Computed values

Crystal  Case  Functional  Remark  Result
perovskite (SrTiO₃)_4 containing 1 substitutional Hf at Ti positions  (111) epitaxial film at a biaxial misfit strain of +2%, P1 phase  LDA  not checked against measurements; for one orientation of the dopants  strain energy relative to the stress-free cell 45.5 meV per formula unit; mean in-plane stress (positive if tensile) 6.1 GPa
CaZrO₃ perovskite  (111)-oriented film under 0% biaxial strain, space group P21/c  LDA  not checked against measurements  strain energy relative to the stress-free cell 13.0 meV per formula unit; mean in-plane stress (positive if tensile) 1.8 GPa
anatase TiO2 with 1 Zr for Ti in 8 formula units  (101) film at 0% biaxial strain, space group P-42m  r2SCAN+rVV10  not checked against measurements  strain energy relative to the stress-free cell 0.0 meV per formula unit; mean in-plane stress (positive if tensile) 0.0 GPa
RP-phase Ca₃Zr₂O₇  (001) film at 0% biaxial strain, space group Cmc21  r2SCAN+rVV10  not checked against measurements  strain energy relative to the stress-free cell 32.2 meV per formula unit; mean in-plane stress (positive if tensile) -0.1 GPa
perovskite NaTaO3  (001) film at +1% biaxial strain, space group P21/m  LDA  not checked against measurements  strain energy relative to the stress-free cell 11.0 meV per formula unit; mean in-plane stress (positive if tensile) 3.2 GPa
SrZrO₃ perovskite  Pnma phase, (110) film biaxially strained by -2%  r2SCAN+rVV10  not checked against measurements  strain energy relative to the stress-free cell 44.3 meV per formula unit; mean in-plane stress (positive if tensile) -5.9 GPa
perovskite (SrTiO₃)_4 containing 1 substitutional Ba at Sr positions  (001) film at +1% biaxial strain, space group Pmm2  r2SCAN+rVV10  not checked against measurements; for one orientation of the dopants  strain energy relative to the stress-free cell 7.3 meV per formula unit; mean in-plane stress (positive if tensile) 2.1 GPa
rutile TiO₂ with 2 Ti replaced by Al and 1 oxygen vacancy in a supercell of 16 formula units  lowest-energy configuration found, (101) film coherently strained to SnO₂, space group P1  PBEsol  not checked against measurements; the rutile cell can't hold a distortion that may lower it; for one orientation of the dopants  strain energy relative to the stress-free cell 122.2 meV per formula unit; mean in-plane stress (positive if tensile) 10.6 GPa; strain imposed on the film's plane through the basal lattice constant (positive if tensile) 4.13 %; strain imposed on the film's plane through lattice constant c (positive if tensile) 9.50 %